Bi4TeSe5 in Cm, No. 8 by DFT (LDA) (remark: doubtful: it includes the strain energy of another functional's geometry) => mixing enthalpy with respect to R-3m Bi2Te3 and R-3m Bi2Se3 -2.030 meV per atom